Crystal; Symmetry; Theory; Theoretical band gap [eV]
trigonal Ca₂Ga₂Se₂S₃; P3̄m1; G0W0 with spin-orbit coupling; 2.37